Calculated properties

Q: What does PET-OMAD-S (machine-learned potential) give for titanium monosilicide (Cmmm) (under biaxial strain of +1.5% in the (001) plane)?
A: The volume is 14.3 Å³/atom.

Q: What does GGA-PBEsol give for Ta2WNbGe8 (Pmmm)?
A: The volume is 15.6 Å³/atom.

Task: estimate the GGA-PBEsol result for Cd6Mg2S3Se5 (R3m).
Answer: volume 20.8 Å³/atom

Q: What does r²SCAN give for AlIn2YO6 (R3)?
A: The volume is 11.8 Å³/atom.